Q: What does DFT-r2SCAN give for GaRu3Ti2 (P-3m1)?
A: The mean Bader basin volume (Ti) is 8.9 Å³, the mean Bader basin volume (Ru) is 18.2 Å³ and the mean Bader basin volume (Ga) is 12.0 Å³.

Task: estimate the r²SCAN+rVV10 result for Pu3MnNa4Se8 (R-3m).
Answer: mean Bader basin volume (Na) 9.5 Å³, mean Bader basin volume (Mn) 13.3 Å³, mean Bader basin volume (Pu) 20.7 Å³ and mean Bader basin volume (Se) 36.1 Å³

Q: What does DFT-r2SCAN give for AgRu2Zr3 (P4/mmm)?
A: The mean Bader basin volume (Zr) is 14.1 Å³, the mean Bader basin volume (Ru) is 22.2 Å³ and the mean Bader basin volume (Ag) is 23.1 Å³.

Task: estimate the r²SCAN+rVV10 result for SnZnCu2Te2Se2 (C2).
Answer: mean Bader basin volume (Cu) 16.0 Å³, mean Bader basin volume (Zn) 15.9 Å³, mean Bader basin volume (Sn) 23.9 Å³, mean Bader basin volume (Te) 36.1 Å³ and mean Bader basin volume (Se) 29.5 Å³